Computed values

| Formula | Space group | Theory | Result |
|---|---|---|---|
| Mg4Bi2N | I4/mmm | r²SCAN | C11 89.0 GPa; C12 53.9 GPa; C13 38.9 GPa; C33 100 GPa; C44 12.2 GPa; C66 50.9 GPa |
| Au4 Ga3 La2 Pd1 | #115 | r²SCAN | E_f -0.71 eV per atom |
| Mg8Au2Ge | Immm | r²SCAN | absorptive part of the interband relative permittivity at 3 eV 14; absorptive part of the interband relative permittivity at 5 eV 3.0 |
| CeScSi-type GdTiGe | - | r²SCAN | unscreened intraband plasma energy 2.57 eV; minimum Drude plasma frequency over polarization directions 1.70 eV; first (lowest) plasmon energy 15.45 eV; percentage of solar radiation absorbed by an opaque slab 53 %; T_lum (film thickness 10 nm) 28 %; width of the energy range where the principal components of Re ε differ in sign 0.00 eV |
| Ag3 Ga3 Sn1 | #194 | r²SCAN | absorptive part of the interband relative permittivity at 3 eV 8.6; absorptive part of the interband relative permittivity at 5 eV 3.0 |
| Li2Ca3Al | P-3m1 | r²SCAN | E_f -0.10 eV per atom |
| Br6 Co1 K3 | #14 | r2SCAN+U+rVV10 | E_hull 106 meV/atom; volumetric mass density 3.44 g cm⁻³ |
| Ce2 O4 Rb1 | #63 | r2SCAN+U | volume 17.6 A^3/atom |
| Ag1 Cr2 O6 | #2 | r2SCAN+U | E_VBM − E_VBM(opposite spin) 0.85 eV; opposite-spin CBM relative to the overall CBM 0.22 eV |
| MgInGa6 | Pmm2 | r²SCAN | unscreened intraband plasma energy 7.13 eV; minimum Drude plasma frequency over polarization directions 5.78 eV; first (lowest) plasmon energy 13.11 eV; Q_LSP (−ε′/ε″) at 633 nm 1.1; percentage of solar radiation absorbed by an opaque slab 17 %; T_lum (film thickness 10 nm) 11 % |
| Mn1 O7 Sb1 Y2 | #74 | r2SCAN+U | VB effective density of states at 300 K 1.2e+20 per cm³; separation of the two highest valence bands in the VBM spin channel 0.31 eV; E_VBM − E_VBM(opposite spin) 1.77 eV |
| Mn2(PO4)(P2O7) | P-1 | r2SCAN+U | C44 65.1 GPa; C55 52.1 GPa; C66 53.3 GPa; C14 -4.9 GPa; C15 12.2 GPa; C16 -18.6 GPa |
| Mg1 Rh3 Y3 Zn2 | #38 | r²SCAN | volume 19.3 A^3/atom |
| Br6 K4 Mn1 | #167 | r2SCAN+U+rVV10 | average Bader volume of K 21.6 Å³; average Bader volume of Mn 12.4 Å³; average Bader volume of Br 40.4 Å³ |
| Fe1 Mg1 Y1 | #12 | r²SCAN | E_f 0.08 eV per atom |
| Bi1 Ga4 In2 | #10 | r²SCAN | E_f 0.12 eV per atom |
| Au5 In1 Zn4 | #123 | r²SCAN | In 5p PDOS per atom integrated over occupied states 2.4; centre of gravity of the occupied In 5p states with respect to the Fermi energy -4.30 eV |
| Rh1 Ta3 W2 | #123 | r²SCAN | EFG Vzz (W) 7.43 ×10²¹ V/m²; tungsten electric field gradient (EFG) asymmetry parameter 0.00; EFG Vzz (Rh) -8.95 ×10²¹ V/m²; rhodium electric field gradient (EFG) asymmetry parameter 0.00 |
| B12 Ba1 Sc1 | #225 | r²SCAN | absorptive part of the interband relative permittivity at 3 eV 5.3; absorptive part of the interband relative permittivity at 5 eV 10 |
| C20H14OS | #11 | r2SCAN+SOC | hole-band spin splitting 0.00 meV; valence-band spin-splitting strength αv 0.00 eV Å; CB spin splitting 0.00 meV; CB spin-splitting coefficient α 0.00 eV Å |
| As1 Ge3 La8 Te4 | #166 | r2SCAN+rVV10 | average Bader volume of La 24.2 Å³; average Bader volume of Ge 37.6 Å³; average Bader volume of As 36.7 Å³; average Bader volume of Te 43.3 Å³ |
| BaYMgNbO6 | P1 | r²SCAN | electron effective mass along an axis tilted 2 degrees from [101] 1.2 m_0; electron effective mass along an axis tilted 10 degrees from [10−1] 6.2 m_0; effective electron mass at 10° to the b* axis 12 m_0 |
| F7 Hf1 K1 Pd1 | #52 | r2SCAN shifted to the HSE06 gap | long-wavelength limit of the optical refractive index n∞ 1.56; electronic dielectric constant 2.44; optical constant n at 589 nm 1.58; long-wavelength refractive-index anisotropy 0.059; birefringence Δn at 589 nm 0.069; Vd 44 |
| As2 Bi1 Sc6 Se3 | #12 | r²SCAN | spectral reflectance R(λ) at 450 nm 35 %; spectral reflectance R(λ) at 550 nm 32 %; spectral reflectance R(λ) at 633 nm 31 %; spectral reflectance R(λ) at 650 nm 31 % |